Simulation summary

According to r2SCAN, a neutral Ca vacancy in Ca3SbO6 (R-3) (Ca-rich) has a unrelaxed formation energy of 10.53 eV and a change of net moment of -4.2 μB.

According to r²SCAN with HSE06 band edges, a Mg substitutional on In (MgIn) in rhombohedral Sc3InS6 (R3) has a transition level above valence band (+1/-1) of 0.37 eV and a transition level below conduction band (+1/-1) of 2.03 eV.

According to HSE06, the (1 1 -1) face of monoclinic Fe2(OH)3Cl (ferrous hydroxychloride) (C2/m) (outermost layer O2H2, subsurface 2 Fe, from the bulk band edges) has an electron affinity of 2.00 eV.

According to r2SCAN, the (100) surface of Mg2InGa2 (P4/mbm) (ending in half a plane of In over Ga) has an outer atoms move out from slab middle (In) of -0.17 Å.

According to r²SCAN+rVV10, triclinic C7H8CuIN2O(0 1 0) (P-1) (outermost layer H (out of CH), subsurface 2 H, C, H, CO, C, CNH2, C, C (out of CH) and CH, from the bulk band edges) has an electron affinity of 2.16 eV.

According to r2SCAN, the (0 1 0) face of triclinic Na4SnO4 (sodium orthostannate) (P-1) (outermost layer O, subsurface O and 2 Na) has a surface energy of 0.71 J/m2.

At the HSE06 level, Al on Si's site next to Cl on C's site in 4H-SiC (P63mc) shows a transition level above valence band (-1/-2) of 3.11 eV and a transition level below conduction band (-1/-2) of 0.03 eV.

At the HSE06 level, a complex of a F substitutional on O and a F substitutional on O (FO–FO) in monoclinic InGaZnO4 (IGZO) (P2/m) (ordered alloy) shows a binding energy (positive if they attract) (F_O(+1) + F_O(+1) → F_O–F_O(+2)) of -0.25 eV.

According to HSE06, the (0 0 1) face of monoclinic AlCl3 (aluminum chloride) (C2/m) (outermost layer 3 Cl, subsurface 2 Al, from the bulk band edges) has an ionization energy of 8.67 eV.

At the r²SCAN with HSE06 band edges level, a Si substitutional on As (SiAs) in monoclinic Sr2Zn2As3 (C2/m) (Wyckoff 4i, x = 0.11, y = 0, z = 0.96, growth conditions giving the defect its lowest formation energy) shows a formation energy with Fermi level in mid gap of 1.77 eV.

At the HSE06 level, F on O's site next to a vacancy of In in bixbyite In2O3 (Ia-3) (remark: the host may rearrange around F_O–v_In(+1)) shows a transition level above valence band (+1/-2) of 1.81 eV and a transition level below conduction band (+1/-2) of 0.80 eV.

According to HSE06, Li on Ca's site in Na2CaZrSi2O7F2 (P21/c) (remark: further charges may be stable) has a transition level above valence band (0/-1) of 1.09 eV and a transition level below conduction band (0/-1) of 5.64 eV.